{"formula": "Lu2Pd2In", "sg": "P4/mbm", "case": "cell and coordinates from the r²SCAN meta-GGA", "xc": "GGA-PBEsol", "Sharvin conductance per unit area through the (001) plane [×10¹⁵ S/m²]": 0.419, "Sharvin conductance per unit area through the (100) plane [×10¹⁵ S/m²]": 0.363, "Sharvin conductance per unit area through the (110) plane [×10¹⁵ S/m²]": 0.349, "Sharvin conductance per unit area through the (101) plane [×10¹⁵ S/m²]": 0.453, "Sharvin conductance per unit area through the (111) plane [×10¹⁵ S/m²]": 0.454}
{"formula": "SrPdIn4", "sg": "Cmcm", "case": "r2SCAN-optimized geometry with lattice parameters a < c < b", "xc": "GGA-PBEsol", "Sharvin conductance per unit area through the (111) plane [×10¹⁵ S/m²]": 0.498}